Task: estimate the ωB97M-V//ωB97X-D3(BJ) result for the gas-phase dissociation MgCp(SH) → MgCp + SH (remark: not checked against measurements).
Answer: ΔE_diss(0 K) 3.73 eV